First-principles data

According to ωB97X-D3(BJ), the gas-phase oxidative addition Pt(acac)2 + Si2H6 → Pt(SiH3)2(acac)2 (acac: acetylacetonate) has a molar activation entropy from infinitely separated reactants along the singlet reaction path at 1 bar and 298 K of -154.0 J/(mol K) and a zero-point vibrational energy contribution to the enthalpy of activation from separated reactants along the singlet path of 2.1 kJ mol⁻¹.
According to ωB97X-D3(BJ), the gas-phase protolysis Pt(CH3)3Cp + CH3OH → Pt(CH3O)(CH3)2Cp + CH4 has a molar activation entropy from infinitely separated reactants along the singlet reaction path at 1 bar and 298 K of -174.5 J/(mol K) and a zero-point vibrational energy contribution to the enthalpy of activation from separated reactants along the singlet path of -9.9 kJ mol⁻¹.
According to ωB97X-D3(BJ), the gas-phase reaction MoOCl4 + SiH3OH → MoO(OSiH3)Cl3 + HCl (second reactant: a molecular model of a lone silanol, in its smallest model; surface modeled: silica) has a molar activation entropy from infinitely separated reactants along the singlet reaction path at 1 bar and 298 K of -167.8 J/(mol K) and a zero-point vibrational energy contribution to the enthalpy of activation from separated reactants along the singlet path of -7.0 kJ mol⁻¹.
According to ωB97X-D3(BJ), the protolytic elimination of HCl from NbCl₅ + H₂O₂ to form Nb(OOH)Cl₄ in the gas phase has a molar activation entropy from infinitely separated reactants along the singlet reaction path at 1 bar and 298 K of -158.7 J/(mol K) and a zero-point vibrational energy contribution to the enthalpy of activation from separated reactants along the singlet path of -8.8 kJ mol⁻¹.
At the ωB97X-D3(BJ) level, the gas-phase reaction Si(CH3)3(OCH3) + cyclo[OSiH2OSiH2OSiH2OSiH2] → Si(CH3)3(OSiH2OSiH2OSiH2OSiH2OCH3) (second reactant: a molecular model of a siloxane ring of four Si; surface modeled: silica) shows a molar activation entropy from infinitely separated reactants along the singlet reaction path at 1 bar and 298 K of -229.5 J/(mol K) and a zero-point vibrational energy contribution to the enthalpy of activation from separated reactants along the singlet path of 11.8 kJ mol⁻¹.
According to ωB97X-D3(BJ), the gas-phase reaction RuO4 + SiH(OSiH3)3 → RuH(O)3(OSi(OSiH3)3) (second reactant: a molecular model of a hydride; surface modeled: silica) has a molar activation entropy from infinitely separated reactants along the singlet reaction path at 1 bar and 298 K of -177.5 J/(mol K) and a zero-point vibrational energy contribution to the enthalpy of activation from separated reactants along the singlet path of 5.1 kJ mol⁻¹.
According to ωB97X-D3(BJ), the vapor-phase ligand metathesis of MoOCl₃ with SiH(CH₃)₃ giving MoH(O)Cl₂ and SiCl(CH₃)₃ has an entropy of the doublet transition state relative to the separated reactants at 298 K and 1 bar of -189.0 J/(mol K) and a vibrational zero-point component of Δ‡H on the doublet PES referenced to the separated reactants of 5.4 kJ mol⁻¹.
According to ωB97X-D3(BJ) (ωB97X-V for some structures), the reaction of MoOF₄ with SiH₄ to form MoO(SiH₃)F₃ and HF in the gas phase has a molar activation entropy from infinitely separated reactants along the singlet reaction path at 1 bar and 298 K of -127.9 J/(mol K) and a zero-point vibrational energy contribution to the enthalpy of activation from separated reactants along the singlet path of -2.2 kJ mol⁻¹.
According to ωB97X-D3(BJ), the gas-phase ligand exchange TaCl5 + Si2H6 → TaHCl4 + SiH3SiH2Cl has a molar activation entropy from infinitely separated reactants along the singlet reaction path at 1 bar and 298 K of -158.6 J/(mol K) and a zero-point vibrational energy contribution to the enthalpy of activation from separated reactants along the singlet path of 5.6 kJ mol⁻¹.
According to ωB97X-D3(BJ), the vapor-phase conversion of SiHCl₃ and NH₂ into SiCl₃ and NH₃ by an abstraction mechanism has an entropy of the doublet transition state relative to the separated reactants at 298 K and 1 bar of -121.7 J/(mol K) and a vibrational zero-point component of Δ‡H on the doublet PES referenced to the separated reactants of 1.2 kJ mol⁻¹.
According to ωB97X-D3(BJ), the gas-phase protolysis MoH2Cp2 + N2H4 → MoH2(NH2NH)Cp + CpH has a molar activation entropy from infinitely separated reactants along the singlet reaction path at 1 bar and 298 K of -164.3 J/(mol K) and a zero-point vibrational energy contribution to the enthalpy of activation from separated reactants along the singlet path of -9.4 kJ mol⁻¹.
At the ωB97X-D3(BJ) level, the gas-phase reaction Si(CH3)3(OCH3) + HOSiH2OSiH2OH → Si(CH3)3(OSiH2OSiH2OH) + CH3OH (path: proton relay through the neighboring OH; second reactant: a molecular model of a pair of neighbouring silanols; surface modeled: silica) shows a molar activation entropy from infinitely separated reactants along the singlet reaction path at 1 bar and 298 K of -234.9 J/(mol K) and a zero-point vibrational energy contribution to the enthalpy of activation from separated reactants along the singlet path of 7.9 kJ mol⁻¹.